Simulation summary

hydroxylated monoclinic HfO2(001), with 7.6 bridging OH per nm², after replacing 5.7 OH per nm² by F, reaction OH(surface) + 1/2 F2(g) → F(surface) + 1/2 O2(g) + 1/2 H2(g), 1.05 nm² cell | RPBE//r2SCAN+rVV10 (remark: not checked against measurements) | mean reaction energy (from zero up to this coverage): -0.84 eV